Calculations on an O atom (bonded to 3 In and 1 Zn at 2.07 to 2.22 Å) in amorphous oxide with a metal composition of In:Ga:Zn = 2:1:2 (defect-free, quenched sample 7) with LAK on r2SCAN geometries (remark: such values missed their lab check; a learned potential made the glass) yield a ¹⁷O NMR quadrupolar coupling parameter C_Q of -1.70 MHz.
Calculations on Al on Ti's site in anatase TiO2 (space group I41/amd) (net spin 2 μB at charge +1 and 1 μB at charge 0) with r2SCAN (remark: the same atoms are lower as another defect; one charge would lose its carrier to a band; such energies were too low in their lab check) yield a classical (Franck-Condon) emission energy for radiative electron capture at charge +1 of 1.67 eV.
Calculations on a single Ta atom adsorbed at an A-type, square-microfaceted step of Ir(111) with PBEsol (remark: the same calculation in r2SCAN+rVV10 missed its lab check on barriers) yield a migration barrier on the upper terrace, by hopping of 0.582 eV, a ledge diffusion barrier, hopping at the foot of the step of 1.014 eV, an E$_a$ for step descent by hopping (initial state at the upper step edge) of 1.298 eV, an excess energy of the hop-down transition state over the terrace-hop transition state of 0.693 eV, an E$_{ex}$ for descent of the step (from the upper edge) of 0.704 eV and an E$_{ES}$ (exchange), descent saddle relative to terrace saddle of 0.098 eV.
With rev-vdW-DF2, we obtain for the reaction CH2CH(CH2)N* → CH2CHCH2* + N* on Al-terminated NiAl(100) (remark: not checked against measurements) a ΔE$_{rxn}$ (species adsorbed separately) of -0.28 eV.
Calculations on the N-S pair (NAs–SAs) in As1 Ga1 (charge 0, spin 1/2, about Cs symmetry, nucleus: As with 4 Ga at 2.44 to 2.55 Å, 2.55 Å from the atom with the most spin, mean of 2 alike) with PBEsol on HSE06 geometries (remark: this charge is never the stable one; probably depends on the cell's size; the isotropic part lacks core polarization; in a test radical the isotropic part was over 25% off the all-electron value) yield a ⁷⁵As isotropic hyperfine coupling constant a$_{iso}$ of 111 MHz and an axial hyperfine interaction parameter b for ⁷⁵As (where A∥ = a + 2b) of 10.8 MHz.
With r2SCAN+rVV10, we obtain for a C atom (bonded to 3 H and N; C-N 1.48 Å) of intact adsorbed Hf(NEtMe)4 on α-cristobalite SiO2(101) with 4.9 F per nm² (coverage 0.61 per nm²) a bond length d(C-H) of 1.09 Å and a height z (z = 0 at the top heavy atom of the adsorbate-free surface) of 0.7 Å.
Calculations on the S-H pair ($\mathrm{S_{Si}}$–$\mathrm{H_{i}}$) in Si (in its lowest form at each charge) with r2SCAN yield a relaxation volume at charge +1, Fermi level at the top of the valence band of 5.4 Å^3, a relaxation volume for q = +1, E$_F$ at the CBM of 2.5 Å^3, a change in formation energy per unit tensile biaxial strain in the (001) plane for charge state +1 with the Fermi level at the valence band maximum of -41 meV/%, a strain derivative of the defect formation energy for uniaxial stress along [110] (tensile strain positive), charge state +1, E$_F$ at the VBM, minimum over defect orientations of -43 meV/% and a formation energy change per unit tensile strain under [110] uniaxial stress, highest value over orientations, q = +1, E$_F$ at the valence band maximum of 4 meV/%.
With rev-vdW-DF2, we obtain for the band of the symmetric Mo-F stretch of F bonded to Mo (one mode per cell) at the reacting site after the step MoF6 → MoF5* + F* on clean monoclinic HfO$_2$(-111) surface (1.3 nm² cell) (remark: other bonds also changed, which the equation doesn't show; the product may have lower forms) an average length of the bonds undergoing the stretching vibration of 1.856 Å.
With HSE06-D3(BJ) on r2SCAN+rVV10 geometries, we obtain for α-In$_2$Se$_3$-structured In$_2$S$_3$ bilayer, back to back with the fourfold sides outermost, AbBcA BaCcB → AbBcA CbAaC sliding (under a vertical pressure of 2 GPa, sites lettered from the bottom, anions in capitals) (remark: not checked against measurements; a layer's own planes slip at some shifts, so it may keep its form only by symmetry) a Δ(V$_{vac}$,top − V$_{vac}$,bottom) of 16.4 mV and a switchable out-of-plane polarization P_2D (half the absolute change in dipole per area) of 0.072 pC/m.
With r2SCAN+rVV10, we obtain for the reaction Si-O + HCl → Si-Cl + H-O of one molecule with one Si-O bond in amorphous SiOₓ with x = 1.75 (modelled as Si40O70) (at one 1.65 Å bond picked for a low transition state, with the attacked Si bonded to 3 O and 1 Si, and the leaving O to 2 Si at an angle of 135° to the bond) (remark: the glass is a bond-switching model; rough, as the saddle's unstable mode wasn't resolved) a change in zero-point energy from the isolated gas molecule and empty glass to the transition state of 0.12 eV.
Calculations on gaseous Nb(tBu)F4 (name: (tert-butyl)tetrafluoroniobium) with r2SCAN-D4//ωB97X-D3(BJ) (remark: not checked against measurements; the ion is at best metastable) yield an AIE of 8.40 eV.
With rev-vdW-DF2, we obtain for the band of the torsion of CH3 bonded to Si (mixed with the skeletal bend at OH bonded to two Al; skeletal bend at Al bonded to six O; 4 modes per cell) at the reacting site before the step O-SiMe3* + Al2Me6 → O-Al2Me5* + SiMe4 (earlier: SiMe3(NMe2) binds at O-H and loses NMe2 as HNMe2) on hydroxylated α-Al$_2$O$_3$(0001) surface with 15.3 bridging OH groups per nm² (1.4 nm² cell) (remark: such values missed their lab check in r2SCAN+rVV10; less sure, as it couples to atoms that were held) an intensity-weighted ⟨ν̃_harm⟩ of 332 1/cm.